We ran r²SCAN on ZrCrN2 (P-6) and found that its density of states within about 0.4 eV of the Fermi level is 0.452 states/eV per atom.